formula & symmetry & experiment & functional & formation energy from the elements [eV atom⁻¹] \\
\hline
CsGaSBr₂ & Pca2₁, No. 29 & - & DFT (r2SCAN) & -1.4 \\
CaTeO₃ & Pnma, No. 62 & CaTeO3 (phase not stated): formation enthalpy = -1123 kJ/mol & DFT (r2SCAN) & -2.1 \\